DFT results

NiRu in P4/mmm; SevenNet-l3i5 (machine-learned potential) (remark: without LO-TO splitting); highest phonon wavenumber at q = 0 (without LO–TO splitting): 233 cm^-1